Computed values

- orthorhombic VNbO5 [Pmc21]: TPSS (remark: doubtful: it includes the strain energy of another functional's geometry) formation energy -2.39 eV per atom
- tetragonal La2Si3N4O3 [P-421m]: MACE-MPA-0 (machine-learned potential) formation energy -2.21 eV per atom
- SnSi3O8 [Immm]: DFT-PBEsol (remark: doubtful: it includes the strain energy of another functional's geometry) formation energy -2.45 eV per atom
- hexagonal Au2AgSn [P-6m2]: PBE+D3(BJ) (remark: doubtful: it includes the strain energy of another functional's geometry) formation energy 0.07 eV per atom
- orthorhombic ordered In0.5Ga0.5N [Pmn21]: PBE+D3(BJ)+SOC (remark: doubtful: it includes the strain energy of another functional's geometry) formation energy -0.35 eV per atom
- orthorhombic HfNb2CN2 [Immm]: PET-OMat-S (machine-learned potential) formation energy -1.09 eV per atom
- tetragonal Sr2CuO2I2 [I4/mmm], 2D sheet, 1L: PBE+D3(BJ) formation energy -1.88 eV per atom
- SnPbGe2Si20 [P1]: DFT-r2SCAN (remark: doubtful: it includes the strain energy of another functional's geometry) formation energy 0.10 eV per atom
- In3AlGa2N6 [P31m]: PBE+D3(BJ) (remark: doubtful: it includes the strain energy of another functional's geometry) formation energy -0.31 eV per atom
- hexagonal HfWN2 [P-6m2]: DFT-PBEsol (remark: doubtful: it includes the strain energy of another functional's geometry) formation energy -1.28 eV per atom
- InSn3 [I4/mmm]: PET-OMAD-S (machine-learned potential) formation energy -0.01 eV per atom
- rhombohedral ordered In0.6Ga0.2Al0.2P [R3m]: LAK (remark: doubtful: it includes the strain energy of another functional's geometry) formation energy -0.51 eV per atom
- rhombohedral SnPbSTe [R3m]: DFT-r2SCAN formation energy -0.45 eV per atom
- monoclinic YNbO4 [P2/c]: DFT-PBE (remark: doubtful: it includes the strain energy of another functional's geometry) formation energy -3.16 eV per atom
- orthorhombic HfZr3NbC3N2 [Imm2]: DFT-r2SCAN formation energy -1.40 eV per atom
- Na2ZrSe3 [P-1]: MACE-MPA-0 (machine-learned potential) formation energy -1.26 eV per atom
- orthorhombic ordered Zr0.5Ti0.5SeS [Cmmm]: MACE-MPA-0 (machine-learned potential) formation energy -1.16 eV per atom
- trigonal ordered Cd0.5Hg0.5S [P3m1]: SevenNet-l3i5 (machine-learned potential) formation energy -0.39 eV per atom
- tetragonal BaPbSr2Hf4O12 [P4/mmm]: SevenNet-l3i5+D3(BJ) (machine-learned potential) formation energy -3.25 eV per atom
- rhombohedral ordered AlP0.4As0.6 [R3m]: MACE-MPA-0+D3(BJ) (machine-learned potential) formation energy -0.48 eV per atom
- Ni3AgIn8 [P422]: SevenNet-0 (machine-learned potential) formation energy -0.11 eV per atom
- orthorhombic In3P2Sb [C222]: DFT-PBE formation energy -0.16 eV per atom
- orthorhombic Cu2BiSbS4 [Pmn21]: PET-OMAD-S (machine-learned potential) formation energy -0.31 eV per atom
- trigonal ordered SrBrCl0.5I0.5 [P3m1]: PBEsol+D3 (remark: doubtful: it includes the strain energy of another functional's geometry) formation energy -2.10 eV per atom